DFT results

1. AgAuF5 in Imma: r2SCAN largest atomic moment 0.47 μB, magnetisation 0.00 T, lead of parallel spins over the best other order -79 meV per magnetic atom